Pt₂Pd₅Fe₂ (#12) by r2SCAN meta-GGA -> magnitude of the Fe spin magnetic moment with spin-orbit coupling 3.48 μB, magnitude of the Pd spin magnetic moment with spin-orbit coupling 0.29 μB, magnitude of the Pt spin magnetic moment with spin-orbit coupling 0.35 μB, net spin moment with SOC 8.78 μB per formula unit
Fe₂MnB₄ (#71) by r2SCAN meta-GGA -> small-sphere absorption in water over the 400–700 nm range 15 μm²/μm³, small-sphere absorption in water over the 700–1350 nm range 4.7 μm²/μm³